At the r2SCAN level, CsNbOCl4 (C2) shows a r2SCAN gap without the coupling of 2.87 eV.
According to r2SCAN, C4H8ClLiO2 (P2_12_12_1) has a r2SCAN gap without the coupling of 6.05 eV.
According to r2SCAN, CaTi2O5 (calcium titanium oxide) (Cmcm) has a r2SCAN gap without the coupling of 3.38 eV.
At the r2SCAN level, ZnSe2O5 (C2/c) shows a r2SCAN gap without the coupling of 3.48 eV.
At the r2SCAN level, Sr3GaSb3 (strontium gallium antimonide) (P2_1/c) shows a r2SCAN gap without the coupling of 0.57 eV.
According to r2SCAN, K2Pb2Te2S (C2/m) has a r2SCAN gap without the coupling of 1.00 eV.
According to r2SCAN, Ca6PtO8 (calcium platinum oxide) (Fm-3m) has a r2SCAN gap without the coupling of 2.26 eV.
At the r2SCAN level, Pb2IF3 (Cmcm) shows a r2SCAN gap without the coupling of 3.47 eV.
According to r2SCAN, BaMgBr4 (barium magnesium bromide) (I4_1/a) has a r2SCAN gap without the coupling of 5.06 eV.
According to r2SCAN, CaSnS2 (calcium tin sulfide) (P2_1/m) has a r2SCAN gap without the coupling of 0.64 eV.
At the r2SCAN level, K2Zn2Be2Si3O11 (Imma) shows a r2SCAN gap without the coupling of 4.34 eV.
According to r2SCAN, K2Ti2Se5 (potassium titanium selenide) (C2/c) has a r2SCAN gap without the coupling of 1.13 eV.
According to r2SCAN, cubic Rb3Bi has a r2SCAN gap without the coupling of 0.64 eV.
According to r2SCAN, Rb2N2Se (C2/c) has a r2SCAN gap without the coupling of 1.71 eV.
According to r2SCAN, Bi3In5S12 (bismuth indium sulfide) (C2/m) has a r2SCAN gap without the coupling of 1.65 eV.
According to r2SCAN, Na2BaThF8 (sodium barium thorium fluoride) (C2) has a r2SCAN gap without the coupling of 7.59 eV.